rev-vdW-DF2 gives a neutral As monovacancy in a sheet of AsS<sub>6</sub>Sb<sub>3</sub> (40-atom cell, from the pure elements) (remark: doubtful: it includes the strain energy of another functional's geometry) a formation energy of 1.8 eV.